First-principles data

laurionite-type SrHOI, (010) surface plane, d<sub>slab</sub> = 10.5 Å
functional: HISS
IP: 6.19 eV

MgRh2ZnGa2 (P-3m1), neutral Zn-on-Mg antisite, 36-atom cell, from the pure elements
functional: PBEsol
defect formation enthalpy ΔH<sub>f</sub>: 0.65 eV

PtKCsTe<sub>2</sub> (Imm2)
functional: HSE06
K<sub>0</sub>: 22 GPa

ZrBrCl, Se on the Cl site in a sheet, doped with 8.33% selenium
functional: PBEsol
remark: doubtful
IP: 4.46 eV

MgZr2Ir3 (P4/mmm), (101) surface, 12.4 Å film
functional: r²SCAN
electronic density of states near the Fermi level (within about 0.2 eV): 0.467 states/eV per atom

AlFeF<sub>6</sub> (R-3)
functional: PBEsol+DMFT
maximum long-time d-shell magnetic moment in the paramagnetic phase: 4.812 Bohr magnetons
maximum short-time (τ = 0) d-shell moment: 4.829 Bohr magnetons

NiPtF<sub>2</sub> (R-3m)
functional: PBEsol
calculated electronic band gap: 0.00 eV

hexagonal InN, (10-10) surface plane, d<sub>slab</sub> = 6.1 Å
functional: r²SCAN
specific surface energy: 1.34 J m⁻²